Calculated properties

With HISS, we obtain for chlorine at the site of an oxygen dangling bond backed by one Al near the a-Al2O3/ML MoS2 interface (0.3 Å into the a-Al2O3 from interface 2) (remark: one site in one model; shallow levels aren't counted; includes a wider rearrangement of the stack) an energetically favored charge state across the whole bandgap of monolayer (ML) MoS2 of 0.00 e.